Simulation summary

## SrPbZn₂O₂S₂ [#156], uniaxially strained by +2.4% along [11-20]
HSE06 hybrid DFT results
calculated VBM–CBM gap: 3.25 eV